Computed values

[DFT (r2SCAN)] α-quartz SiO2 (space group P3221), F on O's site, net spin 1 μB at charge 0 and 0 μB at charge -1, in a metastable form at charge -1 (remark: one charge is never the lowest (negative U)): mass-weighted displacement ΔQ between the charge states (0/-1) = 2.81 amu^½ Å, largest displacement of an atom between the charge states (0/-1) = 0.27 Å
[PBEsol ΔSCF on r2SCAN+rVV10 geometries] Mo(110), with half a layer of O in threefold hollows (2×1), C atom (bonded to H and 2 O) of intact adsorbed HCOOH, coverage 0.89 per nm² (remark: not checked against measurements; at best metastable, as a reacted form is lower): core-level C 1s binding-energy shift (relative to C bonded to H and 2 O in gaseous HCOOH, after adding the adsorbate-free surface's work function) = -3.10 eV
[r2SCAN+rVV10 with HSE06 band edges] zincblende indium monoarsenide (space group F4̄3m), indium-site titanium (Ti_In), at the chemical-potential limit giving the lowest formation energy, Δμ(Ti) = -1.46 eV, Δμ(In) = 0 eV (elemental references) (remark: not checked against measurements): formation energy with Fermi level at valence band top (charge +1) = 1.00 eV, formation energy with Fermi level in mid gap = 1.22 eV
[rev-vdW-DF2] atomic Cl adsorbed on bare NiSi(010), in the setting Pnma, whose b is the shortest axis, coverage 0.89 per nm² (remark: not checked against measurements; may include a relaxation of the slab itself; the thin slab distorts; the surface is metastable, as it has a lower form): adsorption energy (negative if bound) = -3.75 eV, adsorption energy (against half a free Cl2 molecule) = -2.34 eV
[hybrid DFT (HSE06)] an O vacancy near the interface of amorphous Al2O3 on amorphous In3GaZn2O8, 1.4 Å into the amorphous Al2O3 from interface 2, at a site bonded to 3 Al (remark: one site in one model): net spin moment (charge state 0) = 0.00 μB, shortest distance across the vacancy, Al-Al (charge state 0) = 2.60 Å
[PBE0-D3(BJ)] gaseous Ge(tBu)Cl3: dipole moment = 3.42 D, HOMO energy = -8.45 eV, calculated HOMO-LUMO gap = 7.13 eV, zero-point energy = 330.8 kJ/mol, standard entropy at 298 K = 439 J/(mol K), harmonic wavenumber of the strongest infrared band = 428 cm-1
[PBEsol on r2SCAN+rVV10 geometries] free-standing ZrO₂ slab (parent phase: tetragonal P42/nmc, orientation: (112), cation layers: 8), Miller indices referred to a 3.6 × 3.6 × 5.2 Å cell, 3 HCl adsorbed per 37 Å² surface cell on each side (remark: not checked against measurements; it may have no barrier to the lower form; only metastable): surface energy (mean of both faces, relative to the crystal and free HCl at 0 K) = -0.43 J/m², energy relative to the bulk monoclinic (P21/c) phase and free HCl at 0 K = -46.6 meV per cation, energy change from the bare film (per HCl taken up, negative if favorable) = -1.558 eV
[rev-vdW-DF2] a-Si₃N₄ with NH₂ and NH surface densities of 4.3 and 4.3 nm⁻², band of the Si-N stretch of NH bonded to two Si (mixed with the rock of NH2 bonded to Si; bend of NH bonded to two Si; one mode per cell), 1.2 nm² surface cell (remark: not checked against measurements; one small patch, and a learned potential made the glass; less sure, as it couples to atoms that were held): infrared intensity (per cell, field normal to the surface) = 0.1 km/mol